DFT results

Ge2Sb2Se5 (P-3m1, No. 164), hole-type charge carriers by HSE06 + SOC -> S (300 K, doping 1e+18 cm⁻³) 13 μV/K, S (300 K, doping 1e+19 cm⁻³) 37 μV/K, S (300 K, doping 1e+20 cm⁻³) 76 μV/K, S (300 K, doping 1e+21 cm⁻³) 12 μV/K
Cu2C3S3 (P-1, No. 2), n-type carriers by r2SCAN + SOC (remark: The undoped crystal's own electrons and holes change the coefficient by 10 μV/K or more up to 10²¹ per cm³ at 300 K, up to 10²¹ at 600 K and up to 10²¹ at 900 K, and the second set's often at heavier doping and lower temperature too. Those values hang on the overlap, and on giving electrons and holes the same relaxation time. r2SCAN can close a real gap. HSE06 gives these bands no gap) -> S (300 K, doping 1e+18 cm⁻³) -21 μV/K, S (300 K, doping 1e+19 cm⁻³) -21 μV/K, S (300 K, doping 1e+20 cm⁻³) -21 μV/K, S (300 K, doping 1e+21 cm⁻³) -16 μV/K